First-principles data

With r2SCAN, we obtain for tetragonal SrGaAl₃ (I4mm, No. 107) a mean imaginary dielectric constant ε₂ due to interband transitions at wavelengths of 800 to 2500 nm of 22.